Compound & Symmetry & System & Functional & Remark & Result \\
\hline
IrCo & R3m & - & r2SCAN+rVV10 & not the ground state & D(E) averaged from about 0.4 eV below to about 0.4 eV above E$_{F}$ 1.048 states/eV per atom; degree of spin polarisation around E$_{F}$ -37.48 %; maximum site-projected spin moment 2.110 μB \\
CoNi$_{2}$(001) surface & I4$_{1}$/amd & 20.7 Å thin film & r2SCAN meta-GGA & - & D(E) averaged from about 0.2 eV below to about 0.2 eV above E$_{F}$ 0.912 states/eV per atom; degree of spin polarisation around E$_{F}$ -68.27 %; maximum site-projected spin moment 2.163 μB \\